Computed values

Calculations on an ordered monolayer of the alcohol C12H26O (R-OH → RO* + ½ H2, R = dodecyl) on clean copper (111) surface (5.21 × 10¹⁴ molecules/cm², 2 per cell) with rev-vdW-DF2 (remark: this kind of calculation missed its lab check; such tilts were far too large) yield a mean tilt of the tails from the surface normal of 27 degrees.